DFT results

Formula & Symmetry & Case & Functional & Remark & Result \\
\hline
gaseous Ru(dmbd)⁻ & - & doublet, anion of: (2,3-dimethylbutadiene)ruthenium & B2GP-PLYP-D3(BJ)//ωB97X-D3(BJ) & - & electronic energy of the quartet relative to the doublet 0.60 eV \\
MoSi2 (moly disilicide) & I4/mmm, no. 139 & zinc hopping between interstitial positions & optB86b-vdW on r²SCAN geometries & not checked against measurements & migration barrier (within the (001) plane) 2.31 eV; migration barrier (in all three dimensions) 3.09 eV \\
amorphous SiO2 with 4.1×10¹⁴ OH/cm² & - & WF6 adsorbed on a full inhibitor layer of bis(dimethylamino)dimethylsilane (bound by SiMe2(NMe2)2 + H* → SiC4H12N* + C2H7N; 2.1 per nm²), surface cell area 1.45 nm² & transition-state theory on HSE06-D3(BJ)//r²SCAN+rVV10 & not checked against measurements; one patch of a glass that a learned potential made; the slab has a lower form; with estimated vibrations & log10 of the rate constant of molecular desorption in s⁻¹ (250 °C) 12.4; log10 of the rate constant of molecular desorption in s⁻¹ (400 °C) 13.1 \\
hydroxylated wurtzite ZnO(0001) with 5.6 bridging OH/nm² & - & reaction O-H* + InMe3 → O-InMe2* + CH4 (first ligand exchange), 1.08 nm² supercell & rev-vdW-DF2//r²SCAN+rVV10 & not checked against measurements; the polar slab has an unscreened field & adsorption energy before reaction (negative if bound) -1.08 eV; reaction energy (from the separated reactants to the separated products) -1.80 eV; reaction energy (from the separated reactants to the separated products, at the best site found) -1.87 eV; reaction energy (from the separated reactants to the adsorbed products, before desorption) -1.99 eV; desorption energy of the gaseous product 0.19 eV \\
unimolecular decomposition of SrCl2(g) to SrCl(g) and Cl(g) & - & - & CCSD(T)//ωB97X-D3(BJ) & not checked against measurements & bond dissociation energy at 0 K 4.84 eV \\
amorphous In2O3 & - & O atom (bonded to 4 In at 2.08 to 2.39 Å), defect-free, quenched sample 4 & LAK on r²SCAN geometries & such values missed their lab check; a learned potential made the glass & quadrupole coupling C_Q of ¹⁷O -0.71 MHz \\
Pt in place of one Ir atom 4.6 Å below the stepped Ir(211) surface & - & - & r²SCAN+rVV10 on rescaled rev-vdW-DF2 geometries & the same calculation in rev-vdW-DF2 missed its lab check on pure metals & substitution energy (Pt taken from solid Pt, Ir returned to solid Ir) 0.27 eV \\
pristine Ru(0001) against a methylated amorphous SiO2 model of SiOCH bearing 2.8 Si-CH3 and 1.4 OH groups per nm² & - & initial uptake of RuO4 after the inhibitor N,N-dimethylaniline (100 Pa; a full layer wherever it stays), gas-phase precursor at a pressure of 10 Pa & transition-state theory on optB88-vdW//r²SCAN+rVV10 (no better than guessing on published processes) & r2SCAN+rVV10 missed its lab check on sticking probabilities; first steps on ideal surfaces, not a film's selectivity; one patch of a glass that a learned potential made; the slab may have a lower form; this approach missed its lab check on selectivity; uptake on Ru(0001) may be too high; uptake on SiOCH may be too low & log10 of the uptake rate on Ru(0001) over that on SiOCH (150 °C) 12.0; log10 of the uptake rate on Ru(0001) over that on SiOCH (250 °C) 10.5; log10 of the uptake rate on Ru(0001) over that on SiOCH (350 °C) 9.5 \\